{"compound": "Tl2HSBr", "space_group": "No. 11", "method": "DFT-r2SCAN", "minimum first-shell distance around Tl [Å]": 3.092, "distance from thallium to the furthest atom in its first coordination sphere [Å]": 3.697}